Calculated properties

- TiPd2Pt3 (Cmmm): r2SCAN meta-GGA single-crystal elastic constant C11 306 GPa, single-crystal elastic constant C12 203 GPa, single-crystal elastic constant C13 183 GPa, single-crystal elastic constant C22 311 GPa, single-crystal elastic constant C23 190 GPa, single-crystal elastic constant C33 307 GPa
- Na2CaNpBr8 (P2/m): r²SCAN+rVV10 V/N 32.1 Å^3/atom
- NaCl-type LaTe: r²SCAN+rVV10 centre of gravity of the occupied Te 5p states with respect to the Fermi energy -4.02 eV
- K4La3BiO8 (R-3m): r2SCAN meta-GGA V/N 18.3 Å^3/atom
- Pd6Ag2Ge (P-62m): r2SCAN meta-GGA mean imaginary part of the interband dielectric function from 800 to 2500 nm 39
- NbV3O10 (P-4m2): r²SCAN+rVV10 shifted to the HSE06 gap calculated offset of the absorption onset above the band gap 0.47 eV, photon energy hν at the 10 per micron onset of direct absorption 3.90 eV, α_dir(589 nm) 0.00 per μm, theoretical maximum power conversion efficiency of a 0.5 μm thick solar cell from direct absorption 4.1 %
- Sr5(AsO4)3(O2) (P63/m): r2SCAN meta-GGA mean Bader effective charge QB of Sr 1.68 e, mean Bader effective charge QB of As 2.78 e, mean Bader effective charge QB of O -1.20 e
- Ba5Tm8Zn4O21 (I4/m): r2SCAN meta-GGA bulk modulus B 139 GPa
- Ba2IrPtAl4 (Amm2): r2SCAN meta-GGA L* (CIELAB colour) 73, CIELAB a* 2, b* 12, C* 12
- YPtIn4 (Cmcm): r2SCAN meta-GGA V/N 23.0 Å^3/atom
- CaPbZn2F8 (I-4): r2SCAN meta-GGA energy above the hull (EAH) 29 meV/atom, atomisation energy per atom 4.21 eV per atom, density ρ 5.32 g/cm³, energy of formation including the spin-orbit interaction -2.938 eV per atom
- Ag5Al6 (C2/m): r2SCAN meta-GGA calculated band-gap energy 0.00 eV